Calculated properties

compound & symmetry & system & theory & ionization energy [eV] & experiment \\
\hline
BaHgO$_2$ (01$\bar{1}$2) & R$\bar{3}$m, No. 166 & - & r²SCAN+rVV10 & 4.57 & - \\
Cl$_6$Cu$_2$Hf (0001) & P$\bar{3}$, No. 147 & - & rev-vdW-DF2 & 6.04 & - \\
F$_2$KTl (10$\bar{1}$) & P2$_1$/c, No. 14 & - & r²SCAN+rVV10 & 5.26 & - \\
AcAlN2 & P21/c & (100) surface & r²SCAN+rVV10 & 2.33 & - \\
KLaSnO4 & P-421m & (001) surface & r2SCAN & 4.09 & - \\
rhombohedral Al$_4$C$_3$ (0001) & R$\bar{3}$m, No. 166 & - & r2SCAN & 4.13 & - \\
BaK$_2$Te$_2$ (0001) & P$\bar{3}$m1, No. 164 & - & r²SCAN+rVV10 & 2.98 & - \\
AlGeSe (0001) & P$\bar{3}$m1, No. 164 & - & r²SCAN+D4 & 4.44 & - \\
AsO$_5$Ta (001) & P4/n, No. 85 & - & r2SCAN & 9.29 & - \\
AlF$_6$La (11$\bar{2}$0) & R$\bar{3}$, No. 148 & - & r²SCAN+rVV10 & 9.54 & - \\
IrPS & Pca21 & (010) surface & r2SCAN & 5.68 & - \\
3C-CSi (110) & F$\bar{4}$3m, No. 216 & - & r²SCAN+rVV10 & 5.70 & CSi (cubic, F-43m): ionisation energy 7 eV (photoemission threshold) \\
BaSSe (001) & C2/m, No. 12 & - & r²SCAN+rVV10 & 5.06 & - \\
cubic spinel In$_2$S$_4$Zn (111) & - & - & r²SCAN+rVV10 & 5.91 & - \\
LiTlCl4 & P21/c & (011) surface & r²SCAN+rVV10 & 8.14 & - \\
ordered Mg$_{0.5}$Hg$_{0.5}$O (01$\bar{1}$2) & R$\bar{3}$m, No. 166 & - & r²SCAN+rVV10 & 6.09 & - \\
AsBaCu (10$\bar{1}$2) & P6$_3$/mmc, No. 194 & - & r²SCAN+rVV10 & 2.90 & - \\
UB2O6 & C2/c & (001) surface & r²SCAN+rVV10 & 8.28 & - \\
Br$_3$O$_2$Pb$_2$Tl (001) & C2/m, No. 12 & - & optB86b-vdW & 6.70 & - \\
BaPPd (100) & P2$_1$/c, No. 14 & - & r2SCAN & 1.08 & - \\
CdO & Fm-3m & (100) surface & r2SCAN & 4.98 & - \\
N$_2$SeTh$_2$ (01$\bar{1}$1) & P$\bar{3}$m1, No. 164 & - & r2SCAN & 4.69 & - \\
As$_2$Cs$_3$Lu (100) & Pccm, No. 49 & - & r²SCAN+rVV10 & 1.66 & - \\
CdI$_6$Pb$_2$ (0001) & P$\bar{3}$1m, No. 162 & - & r²SCAN+rVV10 & 6.50 & - \\
Bi$_2$F$_3$N (001) & C2, No. 5 & - & r²SCAN+rVV10 & 5.51 & - \\
La2O2Te & I4/mmm & (103) surface & r²SCAN+rVV10 & 3.69 & - \\
KGeSiH & P3m1 & (11-20) surface & r²SCAN+rVV10 & 3.82 & - \\
AlCOSc (10$\bar{1}$0) & P6$_3$mc, No. 186 & - & r2SCAN & 4.15 & - \\
BaLu2NiO5 & P4/mbm & (101) surface, no spin & r2SCAN & 3.89 & - \\
KP$_3$Si$_3$ (001) & P2/m, No. 10 & - & r²SCAN+rVV10 & 4.22 & - \\
CsCuO (110) & Cmcm, No. 63 & - & r²SCAN+rVV10 & 1.63 & - \\
InLu$_3$Se$_5$ (001) & P2$_1$/m, No. 11 & - & r²SCAN+rVV10 & 4.83 & - \\